DFT results

When the band of the symmetric N-H stretch of weakly hydrogen-bonded NH2 bonded to N (mixed with the N-H stretch of NH bonded to Mo and N; one mode per cell) at the reacting site after the step O-MoCl4* + N2H4 → O-MoCl3(NHNH2)* + HCl (earlier: MoCl5 binds at O-H and loses Cl as HCl) on α-cristobalite SiO2(101) with 4.9 single silanols per nm² (1.6 nm² cell) is calculated with DFT (PBEsol) (remark: such values missed their lab check in r2SCAN+rVV10; the product may have lower forms), the harmonic vibrational wavenumber ν̃ is 3261 1/cm.